DFT results

When OBO(ads) on Rh(111) is calculated with rev-vdW-DF2, the d(O_ads–Rh_surf), shortest is 2.13 Å, the d(B_ads–Rh_surf), shortest is 2.46 Å and the intramolecular O–B bond length of the adsorbed species is 1.29 Å.